Relaxed structures from a DFT study of Ge on As's site at the As core of the perfect 60° dislocation in GaAs (F-43m)

They can include metastable forms and reference structures, such as a clean host or a free molecule. Learned potentials proposed many of the starting structures, and made any amorphous part.

The defect in the dipole's cell (As287Ga288Ge, net moment 1 μB), relaxed in r2SCAN:
576
Lattice="18.9511 -19.7375 -0.8986 22.6495 19.7375 0.508 0 0 16.0337" pbc="T T T"
As 24.821 -0.433 -0.22
As 23.013 -3.707 0.022
Ga 18.33 -2.88 0.014
Ga 25.319 -2.869 0.022
Ga 23.179 -6.17 0.147
As 16.092 -3.751 0.103
As 20.653 -16.86 0.204
Ga 23.034 -16.027 0.205
As 23.193 -13.558 0.234
As 25.606 -10.266 0.233
Ga 20.928 -9.452 0.224
As 20.872 -6.99 0.169
As 27.958 -6.915 0.211
Ga 16.262 -6.194 0.23
As 30.337 -3.431 0.192
Ga 16.13 -16.037 0.262
As 16.279 -13.583 0.322
Ga 25.553 -12.756 0.251
Ga 18.583 -12.741 0.262
As 18.624 -10.285 0.267
Ga 27.953 -9.433 0.275
Ga 30.3 -5.987 0.275
Ga 14.068 -9.483 0.383
As 14.008 -7.061 0.392
Ga 11.614 -3.08 0.416
As 11.032 -0.707 0.404
As 11.785 -10.295 0.504
Ga 32.879 -2.737 0.493
Ga 9.474 -6.434 0.588
As 7.154 -7.073 0.709
As 9.456 -4.067 0.699
As 40.432 -0.438 0.657
As 33.507 -0.317 0.733
Ga 35.919 0.444 0.688
As 36.467 2.867 0.832
Ga 5.169 -2.866 0.87
Ga 1.205 0.441 1.042
Ga 32.141 3.967 1.002
Ga 34.447 7.038 0.955
As 5.658 -0.435 1.052
Ga 8.037 0.379 1.071
As 8.806 2.775 1.121
As 29.905 3.107 1.139
As 32.133 6.355 1.054
Ga 27.56 7.066 1.235
As 27.517 9.484 1.25
Ga 29.808 10.262 1.153
Ga 11.345 3.467 1.289
As 11.312 6.014 1.263
Ga 13.651 6.928 1.336
As 13.657 9.45 1.28
Ga 22.973 10.28 1.347
Ga 25.33 13.585 1.332
Ga 25.443 3.74 1.412
As 18.405 6.153 1.412
As 25.311 6.183 1.351
Ga 20.711 6.982 1.404
As 20.669 9.443 1.375
Ga 16.002 10.274 1.351
As 23.026 12.735 1.374
As 16.064 12.762 1.354
Ga 18.425 13.557 1.394
As 25.501 16.037 1.41
As 16.253 2.836 1.477
As 23.208 2.858 1.508
Ga 18.555 3.688 1.499
As 18.623 16.021 1.454
Ga 20.998 16.863 1.459
As 14.433 -0.535 1.62
Ga 16.671 0.387 1.692
Ga 23.617 0.421 1.741
As 21.361 -0.44 1.763
As 28.273 -0.356 1.779
As 19.516 -3.716 2.037
Ga 21.792 -2.881 1.996
As 26.603 -3.653 2.07
Ga 14.918 -2.934 2.089
Ga 28.949 -2.768 2.125
Ga 30.27 0.904 2.071
Ga 19.545 -16.023 2.217
Ga 22.043 -12.733 2.239
As 22.094 -10.266 2.23
Ga 24.422 -9.448 2.228
As 17.418 -7.013 2.232
As 24.387 -6.972 2.167
Ga 19.696 -6.171 2.165
Ga 26.715 -6.133 2.191
As 17.207 -16.884 2.253
As 19.714 -13.564 2.259
Ga 15.184 -12.732 2.341
As 29.119 -10.306 2.299
Ga 17.483 -9.459 2.276
As 31.477 -6.881 2.31
As 15.2 -10.297 2.372
Ga 12.861 -6.268 2.413
As 12.734 -3.853 2.412
Ga 10.64 -9.528 2.534
Ga 33.855 -6.119 2.454
As 34.017 -3.635 2.504
As 10.607 -7.131 2.59
Ga 36.455 -2.862 2.565
Ga 6.081 -6.205 2.736
Ga 8.508 -3.069 2.715
As 36.976 -0.432 2.681
Ga 39.36 0.42 2.671
As 6.202 -3.779 2.826
Ge 9.309 -0.767 2.828
Ga 32.574 0.728 2.781
Ga 35.467 3.786 2.856
As 35.543 6.208 2.938
As 2.275 -0.417 3.041
As 33.175 3.084 2.975
Ga 4.659 0.427 3.086
As 5.218 2.861 3.104
Ga 7.664 3.642 3.134
Ga 30.997 7.111 3.082
As 30.964 9.511 3.138
Ga 28.761 3.901 3.161
As 7.76 6.13 3.163
As 28.718 6.308 3.222
Ga 10.139 6.905 3.244
As 12.675 2.72 3.334
As 24.113 9.455 3.343
Ga 12.489 10.327 3.263
Ga 26.395 10.304 3.27
As 26.432 12.739 3.315
As 26.597 2.913 3.423
Ga 14.993 3.647 3.436
As 14.883 6.132 3.363
As 21.882 6.16 3.413
Ga 17.21 6.972 3.402
Ga 24.161 7.007 3.359
As 17.181 9.448 3.363
Ga 19.51 10.266 3.379
As 19.573 12.731 3.395
Ga 21.902 13.564 3.389
Ga 24.435 16.887 3.432
Ga 13.192 0.26 3.543
As 19.765 2.859 3.529
Ga 22.039 3.704 3.497
As 22.099 16.022 3.453
As 17.899 -0.443 3.742
Ga 20.159 0.412 3.726
Ga 27.042 0.498 3.731
As 24.821 -0.432 3.789
As 23.013 -3.706 4.03
Ga 18.331 -2.878 4.02
Ga 25.319 -2.868 4.03
As 16.094 -3.753 4.107
As 20.655 -16.861 4.212
Ga 23.037 -16.025 4.206
As 23.193 -13.556 4.242
As 25.607 -10.267 4.243
Ga 20.928 -9.451 4.232
As 20.872 -6.99 4.177
As 27.957 -6.914 4.22
Ga 16.263 -6.195 4.237
Ga 23.178 -6.169 4.156
As 30.337 -3.431 4.201
Ga 16.129 -16.037 4.27
As 16.279 -13.582 4.33
Ga 25.555 -12.757 4.263
Ga 18.583 -12.74 4.27
As 18.624 -10.284 4.275
Ga 27.953 -9.432 4.285
Ga 30.3 -5.987 4.284
Ga 14.069 -9.483 4.391
As 14.009 -7.062 4.397
Ga 11.637 -3.024 4.45
As 11.166 -0.648 4.415
As 11.786 -10.294 4.514
Ga 32.879 -2.737 4.501
Ga 9.469 -6.359 4.62
As 7.16 -7.051 4.721
As 9.454 -3.977 4.726
As 40.434 -0.437 4.667
As 33.507 -0.317 4.742
Ga 35.919 0.444 4.696
Ga 5.194 -2.858 4.846
As 36.466 2.867 4.84
Ga 8.363 0.345 4.934
As 5.824 -0.467 5.021
Ga 1.208 0.439 5.05
Ga 32.14 3.967 5.011
Ga 34.447 7.039 4.963
As 8.874 2.787 5.136
As 29.904 3.108 5.148
As 32.133 6.355 5.063
Ga 27.563 7.074 5.244
Ga 29.815 10.28 5.164
Ga 11.373 3.49 5.289
As 11.328 6.031 5.268
Ga 13.66 6.941 5.343
As 13.662 9.458 5.288
As 27.523 9.493 5.259
Ga 25.337 13.587 5.335
Ga 25.445 3.743 5.421
As 18.408 6.158 5.421
As 25.314 6.188 5.359
Ga 20.713 6.985 5.413
As 20.671 9.446 5.383
Ga 16.006 10.279 5.359
Ga 22.976 10.282 5.355
As 23.032 12.737 5.381
As 16.066 12.766 5.363
Ga 18.427 13.559 5.402
As 25.521 16.035 5.408
As 16.258 2.842 5.485
As 23.21 2.861 5.517
Ga 18.558 3.693 5.508
As 18.625 16.022 5.462
Ga 21.001 16.864 5.468
As 14.482 -0.53 5.621
Ga 16.704 0.398 5.715
As 21.361 -0.438 5.773
As 28.272 -0.356 5.789
Ga 23.618 0.423 5.75
As 19.516 -3.714 6.045
Ga 21.792 -2.878 6.005
As 26.603 -3.653 6.079
Ga 14.935 -2.93 6.099
Ga 28.948 -2.768 6.134
Ga 30.269 0.905 6.081
Ga 19.545 -16.022 6.222
Ga 22.043 -12.732 6.246
As 22.094 -10.266 6.239
Ga 24.423 -9.448 6.236
As 17.418 -7.011 6.241
As 24.387 -6.972 6.176
Ga 19.696 -6.169 6.173
Ga 26.714 -6.133 6.201
As 17.207 -16.883 6.261
As 19.713 -13.563 6.267
Ga 15.184 -12.731 6.349
As 29.119 -10.309 6.309
Ga 17.483 -9.458 6.284
As 31.476 -6.881 6.319
As 15.2 -10.296 6.38
Ga 12.871 -6.274 6.422
As 12.756 -3.863 6.418
Ga 10.639 -9.522 6.539
Ga 33.855 -6.119 6.462
As 34.017 -3.635 6.512
As 10.611 -7.123 6.594
Ga 36.455 -2.862 6.573
Ga 6.076 -6.205 6.75
As 36.975 -0.433 6.689
Ga 39.359 0.42 6.678
As 6.16 -3.774 6.843
Ga 8.461 -3.08 6.775
Ga 32.574 0.728 6.789
Ga 35.467 3.787 6.864
As 35.543 6.208 6.945
As 2.316 -0.422 7.027
Ga 4.724 0.414 7.022
As 33.175 3.084 6.983
As 9.065 -0.709 7.072
As 5.229 2.856 7.096
Ga 7.67 3.622 7.135
Ga 30.998 7.114 7.09
As 30.965 9.515 7.146
Ga 28.761 3.903 7.17
As 7.766 6.117 7.168
As 28.719 6.31 7.23
As 12.672 2.716 7.333
Ga 10.142 6.901 7.25
Ga 12.489 10.326 7.272
Ga 26.395 10.306 7.279
As 26.427 12.741 7.326
As 26.597 2.914 7.432
Ga 14.991 3.642 7.446
As 14.881 6.129 7.37
As 21.883 6.162 7.422
Ga 17.208 6.971 7.411
Ga 24.162 7.008 7.368
As 17.181 9.448 7.372
As 24.114 9.456 7.352
Ga 19.511 10.266 7.388
As 19.575 12.731 7.403
Ga 21.906 13.565 7.395
Ga 24.45 16.887 7.426
Ga 13.149 0.246 7.483
As 19.766 2.861 7.539
Ga 22.04 3.706 7.506
As 22.109 16.022 7.457
Ga 20.166 0.415 7.743
Ga 27.041 0.499 7.74
As 17.909 -0.442 7.763
As 24.82 -0.431 7.799
As 23.012 -3.704 8.039
Ga 18.337 -2.879 8.031
Ga 25.319 -2.867 8.039
As 16.1 -3.751 8.121
As 20.658 -16.862 8.213
Ga 23.04 -16.034 8.205
As 23.195 -13.563 8.245
As 25.607 -10.271 8.249
Ga 20.927 -9.45 8.24
As 20.872 -6.989 8.186
As 27.957 -6.916 8.229
Ga 16.267 -6.193 8.247
Ga 23.178 -6.167 8.164
As 30.337 -3.432 8.209
Ga 16.129 -16.036 8.277
As 16.28 -13.582 8.338
Ga 25.557 -12.764 8.266
Ga 18.583 -12.739 8.278
As 18.624 -10.283 8.283
Ga 27.953 -9.435 8.293
Ga 30.299 -5.988 8.293
Ga 14.071 -9.484 8.401
As 14.013 -7.063 8.409
Ga 11.643 -3.029 8.434
As 11.129 -0.659 8.402
As 11.786 -10.291 8.519
Ga 32.878 -2.738 8.51
Ga 9.471 -6.368 8.624
As 7.16 -7.052 8.73
As 9.463 -3.984 8.741
As 40.446 -0.439 8.665
As 33.505 -0.318 8.75
Ga 35.917 0.443 8.703
As 36.467 2.865 8.847
Ga 5.175 -2.861 8.874
Ga 1.227 0.436 9.036
Ga 32.141 3.968 9.019
Ga 34.447 7.041 8.97
As 5.725 -0.444 9.069
Ga 8.15 0.336 9.069
As 32.133 6.356 9.07
As 8.831 2.749 9.153
As 29.905 3.109 9.156
Ga 29.814 10.279 9.172
Ga 11.359 3.456 9.295
As 11.317 6.007 9.276
Ga 13.652 6.928 9.35
Ga 27.563 7.074 9.253
As 13.658 9.449 9.296
As 27.523 9.493 9.268
Ga 25.333 13.587 9.347
Ga 25.444 3.743 9.43
As 18.405 6.154 9.429
As 25.314 6.188 9.368
Ga 20.711 6.983 9.422
As 20.67 9.444 9.392
Ga 16.003 10.274 9.367
Ga 22.974 10.281 9.364
As 23.028 12.737 9.39
As 16.065 12.762 9.371
Ga 18.426 13.558 9.409
As 25.506 16.039 9.423
As 16.251 2.838 9.494
As 23.209 2.861 9.526
Ga 18.553 3.689 9.517
As 18.627 16.021 9.468
Ga 21.004 16.863 9.47
As 14.439 -0.537 9.612
Ga 16.671 0.39 9.713
As 21.361 -0.438 9.789
As 28.273 -0.355 9.796
Ga 23.617 0.423 9.763
Ga 21.793 -2.879 10.016
As 19.518 -3.714 10.057
As 26.603 -3.653 10.087
Ga 14.929 -2.926 10.107
Ga 28.949 -2.768 10.143
Ga 30.27 0.906 10.088
Ga 19.546 -16.025 10.226
Ga 22.043 -12.735 10.25
As 22.094 -10.268 10.244
Ga 24.422 -9.447 10.241
As 24.387 -6.972 10.182
Ga 19.697 -6.17 10.184
Ga 26.714 -6.133 10.208
As 17.209 -16.885 10.266
As 19.713 -13.565 10.273
As 29.118 -10.315 10.316
Ga 17.485 -9.458 10.294
As 17.419 -7.011 10.252
As 31.476 -6.884 10.327
Ga 15.186 -12.732 10.357
As 15.202 -10.298 10.389
Ga 12.868 -6.27 10.428
As 12.747 -3.857 10.419
Ga 10.639 -9.524 10.545
Ga 33.855 -6.121 10.47
As 34.017 -3.637 10.519
As 10.611 -7.126 10.601
Ga 36.456 -2.863 10.579
As 36.978 -0.433 10.693
Ga 39.364 0.419 10.678
Ga 6.073 -6.211 10.759
Ga 8.459 -3.1 10.792
Ga 32.575 0.728 10.797
As 6.156 -3.779 10.858
Ga 35.469 3.784 10.871
As 35.545 6.205 10.95
As 2.275 -0.418 11.047
As 33.176 3.083 10.991
As 9.045 -0.731 11.106
Ga 4.653 0.435 11.067
As 5.209 2.863 11.113
Ga 7.654 3.623 11.149
Ga 30.998 7.113 11.098
Ga 28.761 3.903 11.178
As 7.76 6.116 11.178
As 28.719 6.309 11.239
As 30.965 9.513 11.154
As 12.664 2.706 11.346
Ga 10.139 6.892 11.258
Ga 12.487 10.322 11.28
Ga 26.394 10.303 11.288
As 26.424 12.739 11.335
As 26.598 2.913 11.44
As 14.876 6.124 11.379
As 21.881 6.159 11.431
Ga 17.205 6.967 11.419
Ga 24.16 7.006 11.376
As 17.178 9.444 11.38
As 24.112 9.454 11.36
Ga 19.508 10.263 11.396
As 19.571 12.729 11.411
Ga 21.901 13.563 11.404
Ga 24.433 16.887 11.442
Ga 13.146 0.241 11.506
As 19.762 2.858 11.547
Ga 14.984 3.638 11.454
Ga 22.037 3.703 11.514
As 22.097 16.021 11.467
Ga 27.043 0.499 11.748
As 17.881 -0.444 11.769
As 24.823 -0.432 11.807
Ga 20.146 0.412 11.751
As 23.014 -3.706 12.048
Ga 18.33 -2.878 12.039
Ga 25.32 -2.868 12.048
As 16.093 -3.748 12.129
As 20.649 -16.86 12.225
Ga 23.027 -16.022 12.22
Ga 20.929 -9.453 12.248
As 20.873 -6.991 12.194
As 27.958 -6.916 12.236
Ga 23.179 -6.169 12.172
As 30.338 -3.432 12.217
Ga 16.132 -16.039 12.286
As 16.28 -13.584 12.347
As 23.191 -13.555 12.255
Ga 25.551 -12.754 12.271
Ga 18.584 -12.742 12.286
As 18.625 -10.285 12.292
As 25.605 -10.265 12.255
Ga 27.953 -9.435 12.3
Ga 16.264 -6.191 12.256
Ga 30.3 -5.988 12.3
Ga 14.071 -9.485 12.407
As 14.011 -7.062 12.414
Ga 11.638 -3.033 12.443
As 11.123 -0.661 12.433
As 11.79 -10.302 12.52
Ga 32.88 -2.737 12.517
Ga 9.47 -6.381 12.633
As 7.158 -7.057 12.739
As 40.427 -0.438 12.677
Ga 35.923 0.444 12.711
As 9.463 -3.997 12.754
As 33.509 -0.318 12.757
Ga 5.162 -2.862 12.886
As 36.468 2.866 12.856
Ga 32.141 3.966 13.027
Ga 34.449 7.032 12.974
As 5.696 -0.443 13.08
Ga 8.118 0.327 13.076
Ga 1.196 0.441 13.055
As 32.134 6.353 13.077
As 8.815 2.741 13.162
As 29.905 3.107 13.164
Ga 29.814 10.274 13.181
Ga 11.344 3.447 13.304
As 11.313 6.001 13.286
Ga 27.562 7.072 13.261
As 13.656 9.445 13.305
As 27.521 9.491 13.276
Ga 25.444 3.742 13.438
As 18.402 6.151 13.438
As 25.313 6.186 13.376
Ga 13.649 6.923 13.36
Ga 20.708 6.98 13.43
As 20.667 9.442 13.4
Ga 16.001 10.271 13.376
Ga 22.971 10.279 13.372
As 23.025 12.735 13.399
As 16.063 12.76 13.379
Ga 18.424 13.556 13.419
Ga 25.329 13.584 13.356
As 25.497 16.036 13.432
As 16.245 2.835 13.502
As 23.209 2.859 13.533
Ga 18.55 3.685 13.526
As 18.622 16.02 13.478
Ga 20.997 16.862 13.482
As 14.401 -0.534 13.656
Ga 16.649 0.386 13.728
As 21.359 -0.44 13.79
As 28.274 -0.356 13.805
Ga 23.616 0.421 13.767
Ga 21.791 -2.881 14.023
As 19.515 -3.716 14.063
As 26.604 -3.654 14.095
Ga 14.925 -2.925 14.119
Ga 30.272 0.903 14.093
Ga 19.544 -16.024 14.241
As 24.388 -6.973 14.192
Ga 19.696 -6.171 14.191
Ga 26.715 -6.133 14.216
Ga 28.95 -2.769 14.151
As 17.207 -16.885 14.278
As 19.713 -13.564 14.284
Ga 22.043 -12.734 14.264
As 22.094 -10.267 14.255
As 29.118 -10.312 14.324
Ga 17.484 -9.459 14.302
Ga 24.422 -9.448 14.252
As 17.418 -7.012 14.259
As 31.476 -6.883 14.336
Ga 15.185 -12.732 14.366
As 15.2 -10.297 14.398
Ga 12.867 -6.277 14.436
As 12.746 -3.862 14.424
Ga 10.644 -9.548 14.546
Ga 33.854 -6.121 14.479
As 34.016 -3.636 14.529
As 10.619 -7.155 14.595
Ga 36.454 -2.863 14.59
As 36.976 -0.433 14.706
Ga 39.36 0.42 14.695
Ga 6.068 -6.219 14.768
Ga 8.443 -3.122 14.8
Ga 32.577 0.728 14.805
As 6.141 -3.788 14.865
Ga 35.468 3.786 14.881
As 33.176 3.084 15
As 35.543 6.208 14.962
As 8.949 -0.735 15.127
As 2.259 -0.416 15.055
Ga 4.628 0.442 15.075
As 5.202 2.868 15.121
Ga 7.643 3.643 15.148
Ga 30.997 7.107 15.105
Ga 28.761 3.899 15.186
As 7.755 6.131 15.18
As 28.718 6.305 15.246
As 30.965 9.506 15.161
Ga 10.136 6.896 15.265
Ga 12.487 10.323 15.288
Ga 26.391 10.3 15.296
As 26.42 12.734 15.344
As 12.651 2.708 15.366
As 26.597 2.912 15.448
As 14.873 6.12 15.389
As 21.881 6.158 15.438
Ga 17.203 6.964 15.428
Ga 24.159 7.004 15.384
As 17.177 9.442 15.389
As 24.11 9.452 15.368
Ga 19.507 10.262 15.405
As 19.57 12.727 15.42
Ga 21.9 13.562 15.414
Ga 14.983 3.632 15.466
Ga 22.037 3.702 15.522
As 22.096 16.02 15.477
Ga 24.432 16.886 15.455
Ga 13.122 0.253 15.58
As 19.763 2.857 15.554
As 17.892 -0.446 15.768
Ga 20.153 0.411 15.753
Ga 27.042 0.497 15.756
